With r2SCAN, we obtain for tetragonal CsCo2S2 in I4/mmm, No. 139 a ρλ product along the least favorable axis of 860 ×10⁻¹⁶ Ω m².
Calculations on trigonal Fe7Ni2 in P-3m1, No. 164 with r2SCAN yield a modulus of rigidity (G) of 88.6 GPa, a modulus of elasticity of 229 GPa, a Poisson coefficient of 0.29, a density of 8.08 g/cm³, a B of 186 GPa and an A_U of 0.68.